DFT results

compound	symmetry	method	remark	result
rhombohedral Ba₃Sc₄O₉	R3̄	rigid-ion Morse (force field)	without LO-TO splitting	top zone-centre optical mode 835 1/cm
trigonal PbZn₅S₆	P3m1	GGA-PBEsol	-	calculated density 4.759 g cm⁻³; mean distance to the closest neighbouring atom 2.359 angstrom; cell parameter a 3.828 angstrom; unit cell dimension c 19.98 angstrom; ⟨d⟩ from the Zn site to its 4 NNs 2.332 angstrom
tetragonal Co₂WAl₂	I4/mmm	PET-OMat-S (machine-learned potential)	doubtful: the cell is unstable against strain in DFT	elastic stiffness constant C11 166.7 GPa; elastic stiffness constant C12 212.8 GPa; elastic stiffness constant C13 117.3 GPa; elastic stiffness constant C33 170.0 GPa; elastic stiffness constant C44 48.91 GPa
monoclinic AsCl₅	C2/m	TASK	doubtful	harmonic mean of the directional hole effective masses 1.939 m_e